First-principles data

GdMnBi₂ (P4/nmm), neutral Mn-site vacancy, Mn-rich regime
functional: DFT (r2SCAN)
E_f: 0.2 eV

Mg₄Nb₂O₉ (P-3c1), neutral O-site vacancy, O-rich regime
functional: DFT (r2SCAN)
E_f: 6.1 eV

Mg₄ThN₄ (I4/m), neutral N-site vacancy, N-rich regime
functional: DFT (r2SCAN)
E_f: 2.5 eV

Ba₃Nb₂O₇ (I4/mmm), neutral O-site vacancy, O-rich regime
functional: DFT (r2SCAN)
E_f: 6.3 eV